{"compound": "ScRh3B", "space_group": "Pm-3m, No. 221", "system": "(110) slab, top layer half a layer of Rh, then ScRhB", "method": "DFT (r2SCAN)", "electron work function [eV]": 4.2}
{"compound": "Nb3Ga2", "space_group": "P4/mbm", "system": "(211) surface, ending in Nb over 2 Ga", "method": "DFT (r2SCAN)", "electron work function [eV]": 4.4}